formula; symmetry; method; volume at 300 K with vibrations by r2SCAN+U [Å³ per atom]
orthorhombic Cu2FeO4; #74; r2SCAN+U, at 300 K with vibrations; 10.37
rhombohedral NiTiF6; #148; r2SCAN+U, at 300 K with vibrations; 13.04
monoclinic BaMn2O(PO4)2; #5; r2SCAN+U, at 300 K with vibrations; 13.46
cubic Ni2GeO4; #227; r2SCAN+U, at 300 K with vibrations; 10.09